Computed values

Task: estimate the r2SCANh result for ordered Ag2Mg0.125Cd0.875SiS4 (#8).
Answer: calculated energy band gap 2.25 eV

Task: estimate the HSE06 hybrid DFT result for RbAs (#19).
Answer: calculated energy band gap 1.29 eV

Task: estimate the HSE06 hybrid DFT result for Mg15SnB144N16 (R3m).
Answer: calculated energy band gap 1.68 eV

Task: estimate the HSE06 hybrid DFT result for Gd3Si2O8Br (#62).
Answer: calculated energy band gap 5.67 eV